r2SCAN meta-GGA run on amorphous InGaZnO4 with a low mass density of 4.75 g cm⁻³, In atom (neighbours O at 2.06, 2.10, 2.11, 2.15 and 2.41 Å; nearest metal In at 3.09 Å; 2.15 Å from the defect) at an O vacancy (charge +1; the missing O was bonded to 3 In; nearest metals In at 2.1 Å, In at 2.3 Å, In at 2.5 Å, Ga at 3.2 Å and Zn at 3.6 Å) (remark: not checked against measurements; a learned potential made the glass; it may ionize in a larger cell; this method's Ga and In couplings were 30 to 70% too small in two measured radicals; the isotropic part lacks core polarization; this form is never the stable one in HSE06) finished: isotropic ¹¹⁵In hyperfine coupling = 726 MHz, principal ¹¹⁵In hyperfine value (smallest in size) = 714 MHz, principal ¹¹⁵In hyperfine value (middle in size) = 716 MHz, principal ¹¹⁵In hyperfine value (largest in size) = 748 MHz
r2SCAN+rVV10//rev-vdW-DF2 run on SiHI2 adsorbed on the Si-terminated CoSi2(111) surface (remark: the same calculation in rev-vdW-DF2 missed its lab check; some starts fell apart, so it may be short-lived) finished: formation energy (against HI(g), SiH4(g) and H2(g)) = -2.85 eV
DFT (PBEsol) run on polar orthorhombic (Pca21) Hf0.5Zr0.5O2 with La on 6.25% of the cation sites and P on 6.25% of the cation sites, at zero stress, single quasirandom Hf14Zr14La2P2O64 supercell without domain walls, tensor axes: 1 long axis, 3 along P (P = 0 in fluorite) (remark: not checked against measurements; the polar phase is strongly distorted; a more distorted form of the stress-free polar phase is lower; uncertain, as one strain is very soft) finished: piezoelectric constant d31 = 7.3 pm/V, piezoelectric constant d32 = -18.2 pm/V, piezoelectric constant d15 = 34.9 pm/V, piezoelectric constant d24 = 2.8 pm/V
HSE06 ΔSCF on r2SCAN+rVV10 geometries run on hydroxylated (111) surface of bixbyite-type In2O3 with a bridging OH coverage of 3.4 nm⁻² (remark: its calibration, in a metal, may not carry over) finished: core-level In 3d5/2 binding energy (interior line, about 4 Å deep, from the vacuum level, calibrated to one measured line) = 448.26 eV